Calculated properties

Within r2SCAN, amorphous Co-Hf-Nb-Ta (18 at.% Hf, 10 at.% Nb and 7 at.% Ta, balance Co) (remark: a learned potential made the glass; this method failed its lab check) is found to have a lattice component of the thermal conductivity at 300 K of 0.55 W/m-K.
amorphous Ge5Se58Te37 was studied in r²SCAN with HSE06's shift (remark: a learned potential made the glass), where its optical constant n at 1550 nm equals 3.551.